Computed values

1. ferroelectric orthorhombic HfO2, defect pair of Si incorporated on the Hf sublattice and Mg incorporated on the Hf sublattice, q = -3, point group C1: HSE06 at r2SCAN's lattice ⟨d(Si–O)⟩ over 3 O neighbors of the defect Si 1.674 Å
2. HfSiO4 (I41/amd), Si on Hf's site next to Y on Hf's site, charge -2, C1 symmetry: RPBE at r2SCAN's lattice ⟨d(Si–O)⟩ over 3 O neighbors of the defect Si 1.769 Å